When Si-site B complexed with H in the vicinity of the Si(001)–HfO₂ interface (0.0 Å into amorphous HfO₂ from interface 1, the upper Si(001) face against HfO₂) is calculated with r2SCAN meta-GGA (remark: one site in one model; includes a wider rearrangement of the stack; the passivant doesn't stay bonded at the defect; not checked against measurements), the binding energy referenced to interstitial hydrogen 7.9 Å inside the silicon (positive when bound, Fermi level at the silicon valence band edge) is 1.87 eV.